Calculations on bismuth tantalum telluride (BiTaTe4) (#166) with PBE yield a formation energy of -0.10 eV per atom.